- VCo3Ni3 (10-10) surface (space group P6_3/m), 11.4 Å slab: r²SCAN+rVV10 (remark: doubtful) magnetic moment 0.84 μB/atom
- RhNi3 (space group Pm-3m): LDA magnetic moment 0.46 μB/atom
- Rb2ReBr6 (space group Fm-3m): HISS (remark: not the ground state) magnetic moment 0.33 μB/atom
- ScTi4In5 (space group P4/mmm): PBEsol (remark: doubtful) magnetic moment 0.05 μB/atom
- NiPt3Pd8Tl4 (space group I4/mmm): SOGGA magnetic moment 0.03 μB/atom
- FeCoNi2 (10-10) surface (space group P-3m1), 8.5 Å slab: r2SCAN magnetic moment 1.51 μB/atom
- Mn2FeAs (space group F-43m): LDA magnetic moment 0.75 μB/atom
- Ru2Co (space group P-6m2): HSE06 magnetic moment 0.91 μB/atom